1. anti-CdI2-type Ti2O, (11-20) face, 5.9 Å film: DFT-PBEsol work function Φ 3.19 eV
2. GaAl2 (C2/c, no. 15), (001) face, 11.5 Å film: DFT (LDA) work function Φ 4.26 eV
3. ZrMoN2 (P-6m2, no. 187), (11-20) face, 5.9 Å film: DFT-PBEsol work function Φ 3.78 eV
4. AgTiGe, (10-10) film, about 12 Å thick (on the ordered crystal's own axes), with Zn for the outermost Ag: DFT-r2SCAN (remark: doubtful) work function Φ 4.19 eV